First-principles data

- MoP2 [Cmc21]: RPA@r²SCAN relative energy vs. the C2/m polymorph -46.21 meV/atom
- C2H2BClF3N [P-1, #2], at a pressure of 1 GPa: rVV10 lowest zone-center optical phonon frequency (negative if imaginary) 48.30 cm⁻¹